Computed values

[GGA-PBEsol] ordered CuIn0.5Al0.5O2 (C2/m, monoclinic): Hill-averaged shear modulus G_H = 52.01 GPa, Hill-averaged Young's modulus = 140.8 GPa, ν_VRH = 0.354, aggregate compressional wave velocity V_P = 6.252 km s⁻¹, speed of sound (shear waves, polycrystal) = 2.972 km s⁻¹
[LDA+U] Li2MnO2F (Cc), (010) surface, 4.4 Å film (remark: doubtful: it includes the strain energy of another functional's geometry): surface energy = 1.79 J/m2
[GGA-PBEsol] orthorhombic ZnSb(001) surface, 4.0 Å thick film: E_vac − E_VBM = 4.47 eV
[MACE-MPA-0 (machine-learned potential)] MgAg6Cl8 (I4/mmm, tetragonal), Se dopant on a Cl site (6-fold site), sublattice concentration 1/16: substitutional energy = 1.06 eV
[r²SCAN] TiTa2NbC4 (R3m, rhombohedral), neutral missing Ti atom, supercell size: 32 atoms: average nearest-neighbor outward relaxation at the defect site = 0.066 Å, maximum change in position of a host atom = 0.078 Å
[LDA] tetragonal PbTiO3, neutral missing Ti atom, 30-atom supercell, elemental reference states (remark: doubtful: it includes the strain energy of another functional's geometry): formation energy E_f = 12.22 eV
[LDA] TiW2MoSe4Te3S (Pm, monoclinic) (remark: doubtful: it includes the strain energy of another functional's geometry): formation energy = -0.58 eV per atom
[PET-MAD-S 1.6 (machine-learned potential)] ordered Na0.5Li0.5H2N (Fdd2, orthorhombic): mean atomic volume = 9.3 Å3/atom
[GFN1-xTB (tight binding)] Ge5C (P3m1, trigonal), neutral missing C atom, supercell size: 24 atoms: D(E) averaged from about 0.4 eV below to about 0.4 eV above E_F = 0.276 states/eV per atom
[GGA-PBEsol] double perovskite Sr2CuTeO6, N dopant on an O site (5-fold site), 16.7% N-doped: unit-cell edge length a = 5.755 Å, unit-cell edge length c = 7.663 Å, mean distance between the dopant and the closest atom = 1.840 Å, ΔV_atom/V_atom = 1.403 %
[GGA-PBE] LiMg2Ag(110) surface (Fm-3m, cubic), 11.8 Å thick film: D(E) averaged from about 0.2 eV below to about 0.2 eV above E_F = 0.482 states/eV per atom
[HSE06@PBE] CdHgZnTe3(010) surface (Imm2, orthorhombic), 4.6 Å thick film: calculated lowest direct band-gap energy E_dir = 2.259 eV
[WC] RhCo2 (P-6m2, hexagonal), Au dopant on a Co site (site 3 of 5), 12.5% Au-doped: D(E) averaged from about 0.4 eV below to about 0.4 eV above E_F = 1.149 states/eV per atom, near-E_F spin polarization = -30.19 %, total magnetic moment per cell = 14.75 μB, largest on-site spin moment = 1.943 μB
[GGA-PBEsol] ordered In0.5Al0.5P0.5Sb0.5(11-20) surface (P3m1, trigonal), 4.2 Å thick film: conduction band minimum below the vacuum level = 3.76 eV
[SevenNet-l3i5 (machine-learned potential)] GeSiCSn (R3m, rhombohedral): mean atomic volume = 18.4 Å3/atom
[GGA-PBEsol] CuPt-ordered GaP0.5As0.5, neutral missing Ga atom (next to 1 As and 3 P), 28-atom supercell, elemental reference states (remark: doubtful): formation energy E_f = 4.03 eV